Cr2GaC MAX phase in No. 194, N at the C position (NC), 12.5% N doping by DFT-PBEsol => density of states within about 0.4 eV of the Fermi level 0.930 states/eV per atom
MnBi2Te4, neutral Bi-on-Te antisite (BiTe) (next to 3 Mn) in a sheet, supercell of 28 atoms at an in-plane biaxial strain of +0.8% by WC (remark: doubtful) => work function 4.32 eV
CdPbO2 in No. 99, two-dimensional crystal, 4-layer stack by rev-vdW-DF2 => calculated smallest direct gap 1.386 eV
AgAl3 in No. 187 by DFT-PBEsol => lattice constant a 2.858 Å, lattice constant c 9.224 Å, density 4.804 g/cm³, mean distance to the nearest neighbour 2.812 Å, shortest distance between two atoms 2.796 Å
RuCo2 in No. 12, (001) facet, 11.4 Å slab by DFT-PBEsol => density of states within about 0.2 eV of the Fermi level 1.302 states/eV per atom, spin polarisation near the Fermi level -11.70 %, largest spin moment on one atom 1.699 μB
Rh3Te4 in No. 12, (001) facet, 5.9 Å slab by DFT-PBEsol => density of states within about 0.2 eV of the Fermi level 0.874 states/eV per atom
orthorhombic PtSi in No. 62, (100) facet, 5.6 Å slab by MACE-MPA-0 (machine-learned potential) => surface energy 1.42 J/m2
GaSb by DFT-PBEsol => lattice constant a 6.115 Å [experiment: a = 6.12 Å (zincblende, 293 K)]
TaSiC2 in P3m1 by DFT-r2SCAN => density of states within about 0.4 eV of the Fermi level 0.223 states/eV per atom
NaLi2Bi3S6 in No. 12 by DFT-PBE (remark: doubtful: the cell and its end members may not have kept one structure) => energy of mixing from NaBiS2 and LiBiS2 in the R-3m structure 6.942 meV/atom
Bi2InSbTe6, neutral Te monovacancy (VTe) (site 5 of 6) in a sheet, 20-atom supercell by DFT-PBEsol => height between the outermost atoms 7.379 Å, mean outward shift of the defect site's first shell of neighbours -0.058 Å, largest shift of a host atom 0.156 Å
ordered Ge0.5Si0.5O2 in No. 113, neutral Si-on-Ge antisite (SiGe), relative to the pure elements, supercell of 24 atoms by MACE-MPA-0 (machine-learned potential) => formation energy -2.83 eV
Au2O3 in No. 43, (010) facet, 6.4 Å slab by DFT-PBEsol => surface energy 1.26 J/m2
B6N3As2P in No. 8 by DFT-PBEsol => mean distance from P to its 4 nearest neighbours 1.891 Å, mean distance from As to its 4 nearest neighbours 2.001 Å
ZnMnTe2 in No. 149 by SevenNet-l3i5 (machine-learned potential) (remark: not the ground state) => volume 24.2 Å³/atom
Sn2Ge2H, two-dimensional crystal, F substitution at the outermost H sites by r2SCAN+rVV10 (remark: doubtful: the gap is so narrow that the bands may be crossed or inverted) => calculated smallest direct gap 0.058 eV
ordered Zn0.5Cd0.5CO3 in No. 148 by DFT-PBEsol => static dielectric constant 9.8
Hf2Zr4CN5 in P3m1, neutral N vacancy (site 5 of 5), 36-atom cell, from the pure elements by DFT-PBEsol (remark: doubtful) => formation energy 3.36 eV
Fe2Co5 in No. 12 by EAM (force field) => volume 11.2 Å³/atom
InAlO3 in R3c, Zn substituting for Al, 1 in 8 by DFT-PBEsol => lattice constant a 5.175 Å, lattice constant c 13.47 Å, mean distance from the doped site to its 6 nearest neighbours 2.068 Å, change in volume per atom 1.962 %
ordered InP0.5As0.5 in No. 122, (110) facet, 12.9 Å slab by DFT-PBE => electron affinity 4.28 eV
PtS2 in No. 164, neutral S-on-Pt antisite (SPt), 27-atom supercell by DFT-HSE06 => calculated widest gap near the Fermi level 0.356 eV, calculated gap between filled and empty levels 0.356 eV [experiment: undoped PtS2 (P-3m1): band gap 0.95 eV (layer-type structure)]
TaIrTe4, Nb at the Ta position (NbTa) in a sheet, 16.7% Nb doping by DFT-PBEsol (remark: doubtful: the k-points may have missed a band edge, or a crossing of bands) => ionization potential 4.45 eV
Cr in Im-3m by WC (remark: doubtful) => density of states within about 0.4 eV of the Fermi level 0.734 states/eV per atom